compound  space group  functional  remark  zone-center TO phonon frequency [cm-1]
rubidium hexafluorozirconate  P-3m1, trigonal  PBEsol  the highest polar mode's  492
ilmenite nickel titanium trioxide  R-3, rhombohedral  PBE0  the highest polar mode's  706